DFT results

| Formula | Space group | System | Theory | Result |
|---|---|---|---|---|
| Au2CuSn | R3m | Pt substituting for Au (10-fold site), 1 in 16 | DFT-r2SCAN | lattice constant a 4.353 Å; lattice constant c 13.77 Å; mean distance from the doped site to its 10 nearest neighbours 2.796 Å; change in volume per atom -0.553 % |
| Fe6IrGa | R-3m, #166 | - | DFT-r2SCAN | lattice constant a 4.129 Å; lattice constant c 20.34 Å |
| ordered In0.5Al0.5Se | Cc, #9 | - | DFT-PBEsol | lattice constant a 9.688 Å; lattice constant b 8.696 Å; lattice constant c 6.432 Å |
| La3Cu | Pnma, #62 | point defect Sr_La (15-fold site), 1 in every 24 substituted | DFT-r2SCAN | lattice constant a 7.192 Å; lattice constant b 10.48 Å; lattice constant c 6.740 Å; mean distance from the doped site to its 2 nearest neighbours 3.122 Å; change in volume per atom 0.777 % |
| copper gallium ditelluride | P3m1, #156 | point defect I_Te (next to 3 Cu and 1 Ga), 1 in every 18 substituted | DFT-r2SCAN | lattice constant a 4.283 Å; lattice constant c 7.022 Å; mean distance from the doped site to its 4 nearest neighbours 2.711 Å; change in volume per atom 1.151 % |
| Sc2RuZn4 | P4/nmm, #129 | point defect Ga_Zn, 1 in every 16 substituted | DFT-r2SCAN | lattice constant a 6.725 Å; lattice constant c 4.970 Å; mean distance from the doped site to its 11 nearest neighbours 2.801 Å; change in volume per atom 0.397 % |
| Ca2LaAg2Ge2 | - | (11-20) thin film, roughly 11 angstroms thick, using the ordered phase's crystallographic axes | DFT-PBEsol | lattice constant a 7.903 Å; lattice constant b 9.577 Å; mean distance to the nearest neighbour 2.798 Å; height between the outermost atoms 9.681 Å |
| Sr3GeSe4 | Pmn21 | - | DFT-HSE06 | lattice constant a 12.34 Å; lattice constant b 6.227 Å; lattice constant c 6.227 Å |
| RbVN2 | Fd-3m, #227 | - | DFT-r2SCAN | lattice constant a 8.241 Å |
| PdAu2Sn2Sb2 | C2/m | - | DFT-r2SCAN | lattice constant a 12.83 Å; lattice constant b 4.297 Å; lattice constant c 7.021 Å; density 9.998 g/cm³; mean distance to the nearest neighbour 2.735 Å; β of the conventional cell 122.6 ° |
| ordered Mg0.25Cd0.75Te | Cm, #8 | - | DFT-r2SCAN | lattice constant a 17.11 Å; lattice constant b 4.621 Å; lattice constant c 7.990 Å |
| Te4O9 | R-3, #148 | point defect Ir_Te (6-fold site), 1 in every 16 substituted | r²SCAN+rVV10 | lattice constant a 9.333 Å; lattice constant c 14.37 Å; mean distance from the doped site to its 6 nearest neighbours 1.922 Å; change in volume per atom -0.529 % |
| Ti3Mo2Si3C8 | P3m1, #156 | point defect Ga_Si (site 1 of 3), 11.1% Ga doping | DFT-r2SCAN | lattice constant a 3.195 Å; lattice constant c 21.88 Å; mean distance from the doped site to its 4 nearest neighbours 2.065 Å; change in volume per atom 0.754 % |
| MgHgTe2 | I-42d | - | DFT-r2SCAN | lattice constant a 6.501 Å; lattice constant c 13.10 Å |
| Pd4Ag | C2/m, #12 | - | DFT-r2SCAN | lattice constant a 4.837 Å; lattice constant b 13.95 Å; lattice constant c 2.778 Å |
| SrSn2Te3 | Pmc21, #26 | point defect In_Sn (6-fold site), 1 in every 8 substituted | DFT-r2SCAN | lattice constant a 4.367 Å; lattice constant b 11.88 Å; lattice constant c 7.880 Å; mean distance from the doped site to its 6 nearest neighbours 3.269 Å; change in volume per atom -1.035 % |